Calculated properties

single interstitial Zr atom in a-Cu<sub>50</sub>Ta<sub>50</sub>, starting positions at the largest voids, after relaxation, mean over sites by DFT (r2SCAN) (remark: a learned potential made the glass) → Bader charge of Zr (at the easiest hop's saddle) 1.30 e, Bader volume of Zr (at the easiest hop's saddle) 14.2 Å³, magnetic moment of Zr (at the easiest hop's saddle) 0 μB, distance from Zr to its nearest atom (at the easiest hop's saddle) 2.54 Å
corundum (Al<sub>2</sub>O<sub>3</sub>), N-Zr pair (N<sub>O</sub>–Zr<sub>Al</sub>), charge 0, atom: Zr with 1 N at 1.91 Å and 5 O at 2.01 to 2.24 Å, part of the defect by DFT (r2SCAN) → Bader charge of Zr (ground state) 2.51 e
hydroxylated monoclinic ZrO2(-111), with 4.5 bridging OH per nm², surface Zr atom (bonded to 6 O and H; 1.3 Å below the adsorbate-free surface's top heavy atom) beside intact adsorbed SiH2I2, coverage 0.75 per nm² by r2SCAN on r2SCAN+rVV10 geometries (remark: at best metastable, as a reacted form is lower; a bond of the surface opens) → Bader charge of Zr (ground state) 2.63 e, Bader charge of Zr (with the core hole, counting its charge) 2.62 e
Ir in Fm-3m, brittle cleavage along a (111) sheet of Zr solutes occupying Ir lattice sites, Γ_Zr = 3.91 nm⁻² (1 per 4 primitive 2D cells), cell charge q = 0, cut between atomic planes spaced by 2.22 Å, post-cleavage state with Zr on the geometry-optimized surface by DFT (r2SCAN) → Bader charge of Zr 1.78 e, shortest Zr-Ir distance 2.739 Å, height of Zr above the outermost host atom 0.34 Å
AlRh in Pm-3m, Zr diffusion via vacancies, substituting for Rh, as a complex with a vacant Rh site by DFT (r2SCAN) → Bader charge of Zr (at the transition state) 0.95 e, magnetic moment of Zr (at the transition state) 0.41 μB, relaxation volume (at the transition state) 14.7 Å³, shortest Zr-Al distance (at the transition state) 2.71 Å, shortest Zr-Rh distance (at the transition state) 2.89 Å
ordered Hf<sub>0.5</sub>Zr<sub>0.5</sub>O<sub>2</sub> in Pc, C-Sr pair (C<sub>O</sub>–Sr<sub>Hf</sub>), polar orthorhombic phase, Hf and Zr in alternate (001) planes, charge 0, on the O site with 2 Zr at 2.04 to 2.16 Å and 1 Hf at 2.13 Å, atom: Zr with 6 O at 2.03 to 2.29 Å and 1 C at 2.12 Å, 2.1 Å from the defect by DFT (r2SCAN) → Bader charge of Zr (ground state) 2.44 e, change in the Bader charge of Zr (from the perfect crystal) -0.23 e
NV in P-6m2, Zr on the vanadium site (Zr<sub>V</sub>) by DFT (r2SCAN) → Bader charge of Zr 1.91 e, magnetic moment of Zr 0 μB, relaxation volume 8.3 Å³, shortest Zr-N distance 2.15 Å, shortest Zr-V distance 2.68 Å
monoclinic HfO2 in P21/c, Mg on Hf's site next to Zr on Hf's site, charge -2, atom: Zr with 7 O at 1.99 to 2.32 Å, part of the defect by DFT (r2SCAN) → Bader charge of Zr (ground state) 2.64 e
an extra Zr atom in amorphous Ti47N33O20, relaxed from the largest voids, mean over sites by DFT (r2SCAN) (remark: a learned potential made the glass) → Bader charge of Zr (at rest) 2.08 e, Bader volume of Zr (at rest) 12.1 Å³, magnetic moment of Zr (at rest) 0 μB, distance from Zr to its nearest atom (at rest) 2.10 Å
N<sub>5</sub>Ta<sub>4</sub> in I4/m, migration of the Zr interstitial by DFT (r2SCAN) → Bader charge of Zr (at the transition state) 2.06 e, magnetic moment of Zr (at the transition state) 0 μB, relaxation volume (at the transition state) 20.5 Å³, shortest Zr-N distance (at the transition state) 2.12 Å
RuTi in Pm-3m, Zr diffusion via vacancies, substituting for Ti, as a complex with a vacant Ti site by DFT (r2SCAN) → Bader charge of Zr (in the lowest state) 1.52 e, magnetic moment of Zr (in the lowest state) 0 μB, relaxation volume (in the lowest state) -0.2 Å³, shortest Zr-Ru distance (in the lowest state) 2.66 Å, shortest Zr-Ti distance (in the lowest state) 3.10 Å
AlRu in Pm-3m, Zr diffusion via vacancies, substituting for Al, as a complex with a vacant Al site by DFT (r2SCAN) (remark: a structure wasn't relaxed in its final electronic state) → Bader charge of Zr (at the transition state) 1.58 e, magnetic moment of Zr (at the transition state) 0 μB, relaxation volume (at the transition state) 9.7 Å³, shortest Zr-Ru distance (at the transition state) 2.65 Å, shortest Zr-Al distance (at the transition state) 3.00 Å
zircon-type O<sub>4</sub>SiZr, vacancy-vacancy pair (v<sub>O</sub>–v<sub>O</sub>), charge state -2 by DFT (r2SCAN) (remark: the vacancy's electrons may be shared out unevenly) → Bader charge of Zr (one atom 1.3 Å from the defect's centre) 2.03 e, Bader charge of Si (mean over 2 atoms 2.0 Å from the defect's centre) 1.75 e, Bader charge of O (mean over 2 atoms 2.3 Å from the defect's centre) -1.49 e, Bader charge of O (one atom 2.8 Å from the defect's centre) -1.46 e, Bader charge of Zr (one atom 2.9 Å from the defect's centre) 2.57 e, Bader charge of O (one atom 3.0 Å from the defect's centre) -1.46 e